Computed values

a mean-field microkinetic model on rev-vdW-DF2 (worse than guessing on published processes) gives thermal ALD of TiSi2 on Si/Ti-terminated C54-TiSi2(131) (axes a < b < c) from Ti(CH3)2Cp2, then SiHCl3, then H2 (doses: 10 Pa for 2 s then 100 Pa for 10 s then 100 Pa for 10 s, with 5 s purges) (remark: this model missed its lab check; the model has no sink for the precursor's carbon, so any that stays limits growth; some by-products' volatility is assumed; no growth of TiSi2, with solid TiC favoured; that may be false, as this functional puts deposition too far uphill) a net Si growth per cycle (400 °C) of 0.058 atoms/nm² and a net Ti growth per cycle (400 °C) of 0.032 atoms/nm².

a mean-field microkinetic model on RPBE//rev-vdW-DF2 (worse than guessing on published processes) gives thermal ALD of ZrSi2 on Si-terminated ZrSi2(021) (axes c < a < b) from Zr(CH3)2Cp2, then SiH3N(CH3)2 (doses: 10 Pa for 2 s then 100 Pa for 10 s, with 5 s purges) (remark: this model missed its lab check; the model has no sink for the precursor's carbon, so any that stays limits growth; saturation is unsure, as dense layers rebuild the surface; no growth of ZrSi2; that may be false, as this functional puts deposition too far uphill) a net Si growth per cycle (100 °C) of 0.00 atoms/nm², a net Zr growth per cycle (100 °C) of 0.00 atoms/nm², a net Si growth per cycle (200 °C) of 0.00 atoms/nm², a net Zr growth per cycle (200 °C) of 0.00 atoms/nm², a net Si growth per cycle (300 °C) of 0.00 atoms/nm² and a net Zr growth per cycle (300 °C) of 0.00 atoms/nm².